[r²SCAN+rVV10] clean C54 TiSi2(001) surface, surface Ti atom (bonded to 8 Si, and to F of the adsorbate; 0.1 Å above the adsorbate-free surface's top heavy atom; one of 2 alike) beside reacted hexafluorobutadiene (split into C4F3 (on Si and Ti) and 3 × F (on Ti)), 0.64 nm⁻² coverage (remark: the thin slab distorts; the surface is metastable, as it has a lower form; other products may be lower): minimum bond distance r_min(Ti–Si) = 2.63 Å, distance from Ti to its farthest bonded Si neighbor = 2.89 Å, surface–adsorbate Ti–F bond length = 1.80 Å
[dielectric-dependent range-separated hybrid r²SCAN] S_Se in free-standing monolayer 1T-ZrSe2 (remark: the defect holds the carrier little better than the perfect sheet does; such values missed their lab check): transition level ε(0/2+) measured from the VBM = -0.26 eV, transition level ε(0/2+) measured down from the CBM = 2.08 eV, position of the +2/0 defect transition level relative to E_vac = -6.75 eV
[HSE06+rVV10 on r²SCAN+rVV10 geometries] one Pt atom on free-standing monolayer h-BN with a six-atom hole (one ring) whose 6 rim atoms each carry one H (remark: not checked against measurements; a trap on the path costs more to leave; the highest hop lies on one face, not in the crossing): energy barrier for passing through the monolayer from the landing site = 0.61 eV
[DD-RSH-CAM] α-trisilicon tetranitride, Hf_Si, Wyckoff position 6c, coordinated by 4 N at an average distance of 1.74 Å (remark: spin-orbit coupling matters here, and is left out; less sure for a partly filled d or f shell; a charge may not be stable; the carriers may be the host's own): transition level ε(2-/-) measured from the VBM = 6.23 eV, transition level ε(2-/-) measured down from the CBM = 1.02 eV, transition level ε(3-/2-) measured from the VBM = 6.32 eV, transition level ε(3-/2-) measured down from the CBM = 0.93 eV, transition level ε(4-/3-) measured from the VBM = 6.46 eV, transition level ε(4-/3-) measured down from the CBM = 0.79 eV
[ωB97M-V//ωB97X-D3(BJ)] gas-phase dissociative electron attachment e⁻ + nBuOH → nPr⁻ + CH2OH, parent molecule: 1-butanol (remark: not checked against measurements): minimum energy thermochemically required for the reaction at 0 K = 3.69 eV
[ωB97X-D3(BJ)] gaseous ICN⁺, doublet, cation of: cyanogen iodide: vibrational zero-point energy = 0.201 eV
[r²SCAN] ferroelectric lithium metatantalate, Ti_Li: dNN(Ti–O) at q = +3 = 1.91 Å, Ti dopant offset from the lattice site at q = +3 = 0.11 Å, dNN(Ti–O) at q = +2 = 2.01 Å, Ti dopant offset from the lattice site at q = +2 = 0.19 Å, dNN(Ti–O) at q = 0 = 2.07 Å, Ti dopant offset from the lattice site at q = 0 = 0.34 Å
[r²SCAN] zincblende gallium monophosphide, vacancy-mediated Ti diffusion on the Ga sublattice, path: the lowest for long-range travel, charge -2 (remark: not checked against measurements): migration energy = 1.96 eV, migration volume (positive if pressure raises the barrier) = 0.5 Å^3, dE_m/dε for in-plane biaxial strain, (001) plane (ε > 0 in tension, min. over orientations) = -54 meV/%, maximum ∂Em/∂ε_biax over orientations, (001) plane, tensile strain positive = 59 meV/%, (∂Em/∂ε)_min over orientations, uniaxial stress along [110], tension positive = -41 meV/%, largest (most positive) strain coefficient of the migration energy among orientations, under uniaxial tension along [110] = 49 meV/%
[optB88-vdW//rev-vdW-DF2] CHNH(ads) → CH(ads) + NH(ads) on Mo(111) (remark: the same calculation in rev-vdW-DF2 missed its lab check): forward activation barrier from the adsorbed reactant = 0.39 eV
[r²SCAN+rVV10] short-circuited SrRuO3/BaTiO3/SrRuO3 (001) capacitor with a tetragonal P4mm film and RuO2-terminated electrodes, 17 cation planes thick, ending in BaO, cubic perovskite SrRuO3 strained to fit the film, abrupt single-domain model, with Ca in place of all the outermost cations at its top interface, polarized away from the top interface, at the interface that the polarization points toward (remark: not checked against measurements): areal density of contacts between oxygen in the film and ruthenium in the electrode = 6.4 per nm², minimum d(O–Ru) across the interface (film O, electrode Ru) = 2.06 Å, average length of interfacial contacts between O atoms of the film and Ru atoms of the electrode = 2.06 Å, areal density of contacts between barium in the film and oxygen in the electrode = 25.4 per nm², minimum d(Ba–O) across the interface (film Ba, electrode O) = 2.81 Å, average length of interfacial contacts between Ba atoms of the film and O atoms of the electrode = 2.81 Å
[HSE06 on r²SCAN geometries] GaAs in F-43m, in tension along [111], other stresses relaxed (remark: on a coarse k-mesh that may miss the band edges): bandgap at the r2SCAN peak stress = 0.14 eV
[transition-state theory on optB88-vdW//r²SCAN+rVV10] clean (0001) surface of ruthenium, reaction HfCp(NMe2)3 → C11H22HfN3* + H* (by C-H scission; HfCp(NMe2)3 = (cyclopentadienyl)tris(dimethylamido)hafnium) at a full inhibitor layer of benzaldehyde (bound by benzaldehyde → C7H5O* + ½ H2; 2.5 per nm²), less one molecule per cell,, A = 1.57 nm², P = 10 Pa (remark: not checked against measurements; an unconfirmed saddle; with estimated vibrations): Ea(from adsorbed state, 250 °C) in the Arrhenius rate law = 0.62 eV, decadic logarithm of the rate coefficient in s⁻¹ for reaction out of the adsorbed state at 250 °C = 2.3, log10(k_rev/s⁻¹) at 250 °C = 9.4, log10 of the fraction of impinging molecules that react at 250 °C = -5.6